WC predicts that monoclinic ordered SrHf0.5Zr0.5O3 [#12] (remark: doubtful: it includes the strain energy of another functional's geometry) has an energy of mixing from SrHfO3 and SrZrO3 in the Imma structure of 0.013 meV/atom.